Crystal; Symmetry; Case; Theory; Remark; Result
Y6As2SbBi3; P-1; neutral V_Y (next to 2 As, 3 Bi and 1 Sb), 36-site supercell; r²SCAN; -; "mean outward relaxation of the nearest neighbours around the defect -0.025 Å; largest atomic shift in the host crystal 0.177 Å"
ordered CaAuAs0.5Sb0.5(11-20) slab; P3m1; 4.5 Å slab; PBEsol; -; electron affinity χ 3.15 eV
Ti3Mo4RuN8; Cm; neutral O_i, 32-site supercell; r²SCAN; -; DOS near EF (about ±0.4 eV) 0.320 states/eV per atom
Ti2TaMo6; C2/m; neutral V_Ti, 27-atom supercell, referenced to the pure elements; HSE06; doubtful: it includes the strain energy of another functional's geometry; defect formation energy 3.36 eV